[LDA] Sr2MgNSb (P4/mmm) (remark: doubtful: the cell and its end members may not have kept one structure): Sr3NSb–Mg3NSb mixing energy (Pm-3m endmembers as reference) = 15.15 meV/atom
[PBE0-1/3] SrMg2NSb (P4/mmm) (remark: doubtful: it includes the strain energy of another functional's geometry): Sr3NSb–Mg3NSb mixing energy (Pm-3m endmembers as reference) = 130.5 meV/atom
[GGA-PBEsol] Sr3Mg3N2Sb2 (Fmmm) (remark: doubtful: the cell and its end members may not have kept one structure): Sr3NSb–Mg3NSb mixing energy (Pm-3m endmembers as reference) = 59.41 meV/atom
[N12] SrMg5N2Sb2 (I4/mmm) (remark: doubtful: the cell and its end members may not have kept one structure): Sr3NSb–Mg3NSb mixing energy (Pm-3m endmembers as reference) = 65.50 meV/atom